At the HSE06 level, the O_As defect in aluminum arsenide (charge -1, O relaxed off the site) shows a distance r(O–Al) to the 2 nearest Al atoms adjacent to O or to its site before relaxation of 1.85 Å, an O–Al bond-stretching force constant k (2 closest Al among the neighbours of O and of its original site) of 7.4 eV/Å², a 3rd shortest O–Al distance, counting neighbors of O and of its unrelaxed position of 1.99 Å, a radial force constant for the 3rd shortest O–Al contact (counting Al atoms neighbouring O or its unrelaxed site) of 1.2 eV/Å², an O–Al distance (4th nearest Al among the neighbors of O and of its original site) of 3.14 Å and a radial force constant for the 4th shortest O–Al contact (counting Al atoms neighbouring O or its unrelaxed site) of 0.5 eV/Å².